DFT results

## HfIr₃ in Pm-3m, cubic, (111)-oriented surface
PET-MAD results
non-dissociative N₂ adsorption energy for structures optimised and evaluated with a machine-learning interatomic potential: -0.95 eV

## CrNiP in Pnma, orthorhombic, (210)-oriented surface
PET-MAD results
non-dissociative N₂ adsorption energy for structures optimised and evaluated with a machine-learning interatomic potential: -0.84 eV

## Ce₂NiGa₁₀ in I4/mmm, tetragonal, (107)-oriented surface
PET-MAD results
non-dissociative N₂ adsorption energy for structures optimised and evaluated with a machine-learning interatomic potential: -0.30 eV

## K₂MnP₂ in Ibam, orthorhombic, (010)-oriented surface
PET-MAD results
non-dissociative N₂ adsorption energy for structures optimised and evaluated with a machine-learning interatomic potential: -0.14 eV

## MgTi₃Co₄ in R-3m, rhombohedral, (0001)-oriented surface
PET-MAD results
non-dissociative N₂ adsorption energy for structures optimised and evaluated with a machine-learning interatomic potential: -0.67 eV